When AgTe₂Se in No. 139 (-4.5% uniaxial strain along [001]) is calculated with r2SCAN, the average transverse strain is 1.547 %.
When TaWMoP₃ (tantalum tungsten molybdenum phosphide) in No. 156 is calculated with PET-OMAD-S (machine-learned potential), the frequency of the lowest Γ-point optical mode (negative values denote imaginary frequencies) is 121.3 1/cm.